{"compound": "KBeAlAsP", "space_group": "Imm2, #44", "system": "(1 0 0) slab", "method": "r²SCAN+rVV10", "surface formation energy [J m-2]": 0.83}
{"compound": "rhombohedral P", "system": "(0001) slab", "method": "r²SCAN+D4", "surface formation energy [J m-2]": 0.19}